crystal  space group  system  functional  separation of the aluminum–nitrogen neighbours most extended by the load at 0% applied tensile strain [angstrom]  separation of the aluminum–nitrogen neighbours most extended by the load at 1% applied tensile strain [angstrom]  separation of the aluminum–nitrogen neighbours most extended by the load at 2.5% applied tensile strain [angstrom]  separation of the aluminum–nitrogen neighbours most extended by the load at 5% applied tensile strain [angstrom]  separation of the aluminum–nitrogen neighbours most extended by the load at 7.5% applied tensile strain [angstrom]  separation of the aluminum–nitrogen neighbours most extended by the load at 10% applied tensile strain [angstrom]
aluminum nitride  P63mc  wurtzite structure, under a constant hydrostatic tension of 2 GPa, in tension along [0001], other stresses relaxed, stress and strain counted from the hydrostatic state  DFT-r2SCAN  1.905  1.914  1.930  1.961  2.001  2.048